Q: What does transition-state theory on RPBE//r2SCAN+rVV10 give for the reaction H* + H* → H2(g) (recombinative desorption) at two neighbouring rebonded atoms at a step's foot (Si-H and Si-H) on stepped Si(001)-(2×1) with rebonded SB steps, Cl-terminated except at the reaction site (slab model with a 4.73 nm² lateral cell) (remark: r2SCAN+rVV10 missed its lab check on barriers)?
A: The log10[k(400 °C)/s⁻¹] is -1.7, the log10[k(600 °C)/s⁻¹] is 2.0, the log10[k(800 °C)/s⁻¹] is 4.3 and the log10[k(1000 °C)/s⁻¹] is 5.9.